Calculated properties

[r2SCAN meta-GGA] IrSc3O7 (C2221): Ir spin moment magnitude (with SOC) = 0.74 μB
[r2SCAN+rVV10] IrSr2Si (R3m): formation energy = -0.6 eV/atom
[r2SCAN meta-GGA] SnAgZrMg (Pmmm): principal component of the electric field gradient at the magnesium site = 1.47 ×10²¹ V/m², EFG asymmetry parameter η at the Mg site = 0.76, Mg quadrupolar coupling constant C_Q (absolute value) = 7.09 MHz, highest NQR transition frequency for Mg = 1.95 MHz, principal component of the electric field gradient at the zirconium site = -1.39 ×10²¹ V/m², EFG asymmetry parameter η at the Zr site = 0.40
[r2SCAN with spin–orbit coupling] GaZnCuSe3 (Cm): spin splitting of the valence band = 1 meV, valence-band spin-splitting coefficient α = 0.09 eV Å, spin splitting of the conduction band = 0.00 meV, linear spin-splitting coefficient of the conduction band = 0.16 eV Å